Calculations on vacancy-assisted Hf migration in nickel disilicide (Fm-3m) (substitutional on the Ni site, paired with a Ni vacancy, chemical potentials limited by the elemental phases or spontaneous vacancy formation, competing compounds neglected) with r²SCAN (remark: this method missed its lab check; diffusion in real samples may be far faster) yield an activation energy of diffusion with equilibrium vacancies, Ni-rich of 3.57 eV and an activation energy of diffusion with equilibrium vacancies, Si-rich of 3.24 eV.
With r²SCAN, we obtain for Hf migration by the vacancy mechanism in W (Im-3m) (on W's site, paired with a vacancy of W) (remark: this method missed its lab check on differences between solutes) an intrinsic diffusion activation energy (equilibrium vacancies) of 5.41 eV and an activation energy of diffusion at a fixed vacancy concentration of 1.80 eV.